| formula | space group | case | method | remark | result |
|---|---|---|---|---|---|
| CsRb₂Cr₃Se₆ | Cm, #8 | - | mBEEF | doubtful | electron effective mass 0.51 m0 |
| V₂Mo₁₃ | P1̄, #2 | (110) face, thickness t = 8.3 Å | r2SCAN+SOC | - | mean density of states in a window of roughly ±0.2 eV centred on EF 0.817 states/eV per atom |